{"compound": "VAs2", "space_group": "C2/m", "system": "electrons", "method": "r2SCAN + SOC", "remark": "The undoped crystal's own electrons and holes change the coefficient by 10 μV/K or more up to 10²⁰ per cm³ at 300 K, up to 10²¹ at 600 K and up to 10²¹ at 900 K, and the second set's often at heavier doping and lower temperature too. Those values hang on the overlap, and on giving electrons and holes the same relaxation time. r2SCAN can close a real gap. HSE06 gives these bands no gap", "thermopower at 600 K for a doping level of 1e+18 cm⁻³ [μV K⁻¹]": -27, "thermopower at 600 K for a doping level of 1e+19 cm⁻³ [μV K⁻¹]": -27, "thermopower at 600 K for a doping level of 1e+20 cm⁻³ [μV K⁻¹]": -34, "thermopower at 600 K for a doping level of 1e+21 cm⁻³ [μV K⁻¹]": -50}
{"compound": "Ti₂SnO₆", "space_group": "P3̄1m", "method": "HSE", "high-frequency dielectric constant ε∞": 5.12, "index of refraction": 2.26, "birefringence magnitude": 0.227, "sub-gap reflectivity R": 0.150, "electronic polarizability [Å³ per formula unit]": 13.4}
{"compound": "MgZn2S3", "space_group": "Imm2", "method": "r²SCAN", "Kurtz–Perry effective second-harmonic generation coefficient dKP [pm/V]": 5.05, "largest nonlinear optical coefficient d with fundamental and second harmonic polarised in the same direction [pm/V]": 7.21, "Miller's delta [pm/V]": 0.092}
{"compound": "BaTb₂O₄", "space_group": "Pnma", "system": "T = 300 K", "method": "r²SCAN", "median speed of the phonons responsible for heat conduction along the easiest heat-flow direction [km s⁻¹]": 1.9, "median lifetime of the phonons responsible for heat conduction along the easiest heat-flow direction [ps]": 6.7}
{"compound": "Mn₃Cr(PO₄)₄", "space_group": "Pm", "method": "r2SCAN+U and HSE06", "remark": "has imaginary modes", "high-frequency dielectric constant ε∞": 3.54, "index of refraction": 1.88, "birefringence magnitude": 0.130, "sub-gap reflectivity R": 0.094, "electronic polarizability [Å³ per formula unit]": 29.5, "highest polar LO phonon frequency [cm⁻¹]": 1226}
{"compound": "Ti₃SnO₇", "space_group": "P2₁/m", "system": "p-type transport", "method": "r2SCAN + SOC", "thermopower at 600 K for a doping level of 1e+18 cm⁻³ [μV K⁻¹]": 753, "thermopower at 600 K for a doping level of 1e+19 cm⁻³ [μV K⁻¹]": 554, "thermopower at 600 K for a doping level of 1e+20 cm⁻³ [μV K⁻¹]": 356, "thermopower at 600 K for a doping level of 1e+21 cm⁻³ [μV K⁻¹]": 160}
{"compound": "Sr₃Sc(BO₃)₃", "space_group": "R3̄", "system": "p-type transport", "method": "r2SCAN + SOC", "remark": "The holes are so heavy that they may hop rather than move in bands, which the calculation assumes", "thermopower at room temperature for a doping level of 1e+18 cm⁻³ [μV K⁻¹]": 774, "thermopower at room temperature for a doping level of 1e+19 cm⁻³ [μV K⁻¹]": 575, "thermopower at room temperature for a doping level of 1e+20 cm⁻³ [μV K⁻¹]": 376, "thermopower at room temperature for a doping level of 1e+21 cm⁻³ [μV K⁻¹]": 174}
{"compound": "Ho2O2S", "space_group": "P-3m1", "system": "holes", "method": "HSE", "maximum S²σ/τ at room temperature [×10¹⁰ W/(m K² s)]": 17, "maximum S²σ/τ at 600 K [×10¹⁰ W/(m K² s)]": 34, "maximum S²σ/τ at 900 K [×10¹⁰ W/(m K² s)]": 48}
{"compound": "Ca₃SiO", "space_group": "Pnma", "method": "r2SCAN + SOC", "remark": "The undoped crystal's own electrons and holes change the coefficient by 10 μV/K or more up to 10¹⁸ per cm³ at 600 K and up to 10¹⁹ at 900 K, and the second set's often at heavier doping and lower temperature too. Those values hang on the gap, and on giving electrons and holes the same relaxation time. r2SCAN usually makes a gap too narrow. HSE06 gives these bands a gap of 0.62 eV", "Seebeck coefficient α at room temperature without doping [μV K⁻¹]": -35, "Seebeck coefficient α at 600 K without doping [μV K⁻¹]": 35, "Seebeck coefficient α at 900 K without doping [μV K⁻¹]": 49}
{"compound": "MgVO(AsO₄)", "space_group": "P2₁2₁2₁", "system": "T = 600 K", "method": "r²SCAN", "intragranular κ_lat along the a axis (grain size 100 nm) [W m⁻¹ K⁻¹]": 1.1, "grain-interior phonon thermal conductivity parallel to b at 100 nm grain size [W m⁻¹ K⁻¹]": 1.1, "lattice contribution to the thermal conductivity along c within one grain of size 100 nm [W m⁻¹ K⁻¹]": 1.5}
{"compound": "lanthanum aluminum germanide", "space_group": "I4₁md", "method": "r2SCAN + SOC", "remark": "The undoped crystal's own electrons and holes change the coefficient by 10 μV/K or more up to 10²⁰ per cm³ at 300 K, up to 10²¹ at 600 K and up to 10²¹ at 900 K, and the second set's often at heavier doping and lower temperature too. Those values, of which some even have their sign reversed, hang on the overlap, and on giving electrons and holes the same relaxation time. r2SCAN can close a real gap. HSE06 gives these bands no gap", "ratio of electrical conductivity to relaxation time at room temperature without doping [×10¹⁸ per Ω m s]": 38, "ratio of electrical conductivity to relaxation time at 600 K without doping [×10¹⁸ per Ω m s]": 54, "ratio of electrical conductivity to relaxation time at 900 K without doping [×10¹⁸ per Ω m s]": 73}
{"compound": "n = 3 Ruddlesden–Popper Sr₄Ti₃O₁₀", "method": "r²SCAN", "ν of the strongest IR band [cm⁻¹]": 51, "infrared intensity IIR of the strongest IR-active phonon [km/mol]": 10158, "IR intensity summed over all modes [km/mol]": 30090, "highest polar LO phonon frequency [cm⁻¹]": 750}
{"compound": "BaGe₆N₈", "space_group": "Imm2", "system": "T = 300 K", "method": "r²SCAN", "median free path of the heat carriers [nm]": 47, "median vg (heat carriers) [km s⁻¹]": 3.1, "median phonon lifetime (heat-carrying modes) [ps]": 17}
{"compound": "Cu₂CoSiO₅", "space_group": "C2/m", "method": "r2SCAN+U", "closest Si–O contact distance [angstrom]": 1.61, "closest Cu–O contact distance [angstrom]": 1.89, "closest Co–O contact distance [angstrom]": 2.06}
{"compound": "tricalcium uranate", "space_group": "R3̄", "method": "r²SCAN", "high-frequency dielectric constant ε∞": 3.59, "ionic contribution to the dielectric constant": 5.92, "index of refraction": 1.90, "birefringence magnitude": 0.032, "sub-gap reflectivity R": 0.096, "electronic polarizability [Å³ per formula unit]": 16.9}
{"compound": "FePdPt2O6", "space_group": "Cmmm", "system": "at 600 K", "method": "r2SCAN+U", "lattice component of thermal conductivity (κl) [W m⁻¹ K⁻¹]": 14, "lattice thermal conductivity κ_pure of isotopically pure material [W m⁻¹ K⁻¹]": 14, "κph with boundary scattering for 100 nm grains [W m⁻¹ K⁻¹]": 8.6, "phonon thermal diffusivity [mm²/s]": 4.2, "CV per unit volume [MJ/(m³ K)]": 3.38, "heat-capacity-weighted phonon–phonon linewidth in per cent of frequency": 1.8}